DFT results

Crystal & Theory & Remark & ΔG°(25 °C) [kJ mol⁻¹] \\
\hline
aqueous conversion of [Co(OH)(H2O)5]²⁺ (octahedral, singlet) to [Co(OH)(H2O)5]²⁺ (octahedral, quintet) & ωB97M-V/SMD//B3LYP-D4 with 12 explicit outer waters and a learned potential's vibrations & not checked against measurements; unsure by about 10 kJ/mol & 37.0 \\